First-principles data

At the DFT (PBEsol) level, a neutral O interstitial in Hf2GeSiO8 (I-4) (24-atom cell) shows a max. displacement of host atoms of 0.878 Å.
At the DFT (PBE) level, TaMoSe4 (Cm, #8) shows a theoretical electronic band gap of 0.00 eV.
At the DFT (PBEsol) level, Cs2RbGa9 (I-4m2) (remark: doubtful: it includes the strain energy of another functional's geometry) shows a formation energy per atom of -0.23 eV/atom.
Experiment gives ZnS (cubic, F-43m) an electron affinity of 3.9 eV (298 K). At the PBE+D3 level, a (11-20)-oriented wurtzite ZnS surface (P63mc, #186) (7.7 Å thick) shows an electron affinity (EA) of 3.60 eV.